Computed values

rhombohedral ordered Mg0.5Zn0.5Se in R3m, (11-20) facet, 4.0 Å film / r2SCAN / ionization potential (IP): 6.33 eV
trigonal gallium aluminum nitride (Ga2AlN3) in P3m1, (11-20) facet, 4.7 Å film / PBE0@PBE / ionization potential (IP): 6.72 eV
MgCrO4 in I41/amd, (110) surface, 9.4 Å film / LAK (remark: doubtful) / ionization potential (IP): 8.01 eV
monoclinic Ge3SSeTe in Cm, (010) facet, 6.0 Å film / PBE / ionization potential (IP): 5.02 eV
trigonal ordered Mg0.25Zn0.75O in P3m1, (11-20) facet, 4.9 Å film / PBE+D3 / ionization potential (IP): 5.86 eV
tetragonal indium gallium arsenide (In2GaAs3) in I-4m2, (100) facet, 4.2 Å film / LDA / ionization potential (IP): 5.21 eV
cubic Mg3P2 (magnesium phosphide) in Pn-3m, (111) facet, 13.9 Å film / r2SCAN / ionization potential (IP): 4.28 eV
ordered Bi2Se0.5Te2.5, neutral V_Te (site 2 of 3) in a sheet, 20-atom cell / r2SCAN (remark: doubtful) / ionization potential (IP): 4.99 eV
orthorhombic SnSSe in Pmn21, nanosheet, 2 layers / PBE+D3(BJ) / ionization potential (IP): 6.11 eV
In2GaN3 in Cmc21, (100) surface, 10.4 Å film / LDA / ionization potential (IP): 5.51 eV
antifluorite lithium selenide, (111) facet, 10.3 Å film / PBEsol / ionization potential (IP): 4.61 eV
Cs2PdI6 in I4/mmm, (100) surface, 8.9 Å film / r2SCAN / ionization potential (IP): 6.12 eV